DFT results

With DFT-r2SCAN, we obtain for Hf6O (P-31c, trigonal) (biaxially strained by +2% in the (0001) plane) a volume of 20.0 Å³ per atom.

Calculations on Cd7S6Se (R3m, rhombohedral) (biaxially strained by -1% in the (0001) plane) with PW91 yield a volume of 26.5 Å³ per atom.

Calculations on In2GaAlAs4 (Pmm2) (-1.6% biaxial strain in the (100) plane) with PET-MAD-S 1.6 (machine-learned potential) yield a volume of 25.0 Å³ per atom.

With PBE+U, we obtain for RuFeO2F2 (C2/c, monoclinic) a volume of 14.4 Å³ per atom.